We ran HSE12s on ordered ZrIn0.5Al0.5(100) [I-4m2, no. 119] (10.4 Å film) and found that its near-Fermi-level density of states (DOS, window half-width ≈ 0.2 eV) is 0.655 states/eV per atom.

When RuRhNi2 [I-4m2] is calculated with r2SCAN+rVV10, the near-Fermi-level density of states (DOS, window half-width ≈ 0.2 eV) is 1.002 states/eV per atom and the average band velocity magnitude at E_F is 3.571 10⁵ m/s.

When the (100) surface of Mg2Ru2Sn [P4/mbm] (9.9 Å film) is calculated with SG4, the near-Fermi-level density of states (DOS, window half-width ≈ 0.2 eV) is 0.958 states/eV per atom.

We ran LDA on CoMnS3 [P21/m, no. 11] and found that its near-Fermi-level density of states (DOS, window half-width ≈ 0.2 eV) is 0.495 states/eV per atom, its spin polarisation near the Fermi level is -13.76 % and its maximum atom-resolved spin moment is 2.076 Bohr magnetons.